Computed values

At the r2SCAN+rVV10 level, Ta2NiS6 [C2/m, monoclinic] shows a ρ_calc of 5.94 g/cm3, an energy above the convex hull of competing phases of -6 meV atom⁻¹, an E_coh of 5.43 eV/atom and a density of states at the Fermi energy of 0.13 per eV per atom.
According to DFT-r2SCAN, MoO3 [P6_3/m, hexagonal] has a ρ_calc of 3.88 g/cm3, an energy above the convex hull of competing phases of 45 meV atom⁻¹ and an E_coh of 5.56 eV/atom. Experimentally, MoO3 (Pnma) has a density of 4.696 g/cm³ (299 K). Experimentally, MoO3 (orthorhombic, Pnma) has a cohesive energy of 2136 kJ/mol (atomization energy at 0 K).
At the r2SCAN+rVV10 level, PbCdS2 [R-3m, rhombohedral] shows a ρ_calc of 6.94 g/cm3, an energy above the convex hull of competing phases of 34 meV atom⁻¹ and an E_coh of 3.34 eV/atom.
At the r2SCAN+rVV10 level, Na2Si4O9 [P-1, triclinic] shows a ρ_calc of 2.50 g/cm3, an energy above the convex hull of competing phases of 44 meV atom⁻¹ and an E_coh of 5.98 eV/atom. Measurements on Na2Si4O9 (ertixiite, Pa-3) find a density of 2.35 g/cm³.
At the DFT-r2SCAN level, Ni6B5 [Pnma, orthorhombic] shows a ρ_calc of 7.56 g/cm3, an energy above the convex hull of competing phases of 10 meV atom⁻¹, an E_coh of 5.61 eV/atom and a density of states at the Fermi energy of 0.46 per eV per atom.
According to r2SCAN+rVV10, Ag8Cd3MnSn4Te12SeS3 [Pm, monoclinic] has a ρ_calc of 5.80 g/cm3, an energy above the convex hull of competing phases of 68 meV atom⁻¹ and an E_coh of 3.03 eV/atom.
At the DFT-r2SCAN level, CaHf4Ge4 [P2_1/c, monoclinic] shows a ρ_calc of 9.78 g/cm3, an energy above the convex hull of competing phases of 41 meV atom⁻¹, an E_coh of 5.50 eV/atom and a density of states at the Fermi energy of 0.59 per eV per atom.
According to r2SCAN+rVV10, CaRu2O6 [P-31m, trigonal] has a ρ_calc of 5.01 g/cm3, an energy above the convex hull of competing phases of 14 meV atom⁻¹ and an E_coh of 5.32 eV/atom.